Simulation summary

LDA predicts that Al₈Co₃Ir₅ (Amm2) ((100) plane strained biaxially by +1%) has a mean density of states in a window of roughly ±0.4 eV centred on EF of 0.309 states/eV per atom, a strain-induced change in total energy of 2.907 meV/atom and a half-trace of the in-plane stress tensor (compression negative) of 3.764 GPa.
PET-MAD-S 1.6 (machine-learned potential) gives Cd3ZnS4 (P-43m) (at 3 GPa) a cell volume per atom of 22.8 A^3/atom.